Compound  Space group  Case  Theory  Remark  Result
NiAs-type AuSn  -  vanadium-for-Au substitution, on 1 of 16 sublattice sites  r²SCAN+rVV10  -  spin polarisation near the Fermi level 4.34 %; highest spin moment of any atom 2.601 Bohr magnetons
Mo2RhNi  Pmmm  (110) surface, 6.6 Å film  HSE06  -  calculated E_gap 0.00 eV
CoAuSn4  -  (10-10) film, about 8 Å thick ({211} on the underlying cubic axes), with Bi for the outermost Sn  HSE12s  doubtful: a label or description may not fit the structure that was computed  WF 4.37 eV
IrPt₃Sb₈(0001)  R-3  11.2 Å thick film  MACE-MPA-0 (machine-learned potential)  -  surface energy γ 0.85 J m⁻²
MgHf₂C  R-3m  Si-for-C substitution (SiC), on 1 of 13 sublattice sites  PET-MAD-S 1.6 (machine-learned potential)  -  substitution energy E_sub 2.74 eV
Fr₂Se₃  Cc  -  r²SCAN  -  calculated widest band gap in the vicinity of the Fermi level 1.051 eV; calculated energy separation between the highest filled and lowest empty states 1.051 eV
MgYPd₂  P4/mmm  Ag-for-Mg substitution (AgMg), on 1 of 8 sublattice sites  mBEEF  doubtful: it includes the strain energy of another functional's geometry  substitution energy E_sub 0.97 eV
BaMgAuGa₂  Imm2  -  PET-OMAD-S (machine-learned potential)  -  frequency of the lowest Γ-point optical mode (negative values denote imaginary frequencies) 65.84 cm^-1
Ti₂NiAl  P4/mmm  neutral interstitial H (Hᵢ), 32-atom cell, chemical potentials of the pure elements  GGA-PBEsol  -  formation enthalpy -0.49 eV
NbRh₅(100)  Cmmm  5.7 Å thick film  LDA  doubtful: it includes the strain energy of another functional's geometry  surface energy γ 3.28 J m⁻²
Au3Ag  P63/mmc  (0001) surface, 7.2 Å film  r²SCAN  -  mean NN distance 2.876 angstrom; slab thickness between the outermost nuclei 4.952 angstrom; smallest interatomic separation 2.866 angstrom
La₈AuZn₂  C2/m  -  PET-OMAD-S (machine-learned potential)  -  formation energy -0.34 eV atom⁻¹
Ga₃PAsSb  Cmc2₁  -  LDA  -  formation energy -0.26 eV atom⁻¹
SrAu₄ZnIn(100)  I-4m2  3.5 Å thick film  HISS  doubtful  electronic DOS in a window of about ±0.2 eV centered on the Fermi energy 0.289 states/eV per atom
KLuO₂(11-20)  P6₃/mmc  6.7 Å thick film  optPBE-vdW  -  valence band maximum below the vacuum level 3.34 eV
RbK2Nb3O9  P3m1  -  SevenNet-0+D3(BJ) (machine-learned potential)  -  VRH shear modulus G 29.55 GPa; Young's modulus E in the Hill approximation 81.88 GPa; highest Gamma-point phonon wavenumber of the calculated cell 858.7 cm^-1; mixing energy relative to KNbO₃ and RbNbO₃ in the R3m structure 0.653 meV per atom; Voigt-Reuss-Hill Poisson ratio ν_VRH 0.385; vL (polycrystal) 5.743 km s⁻¹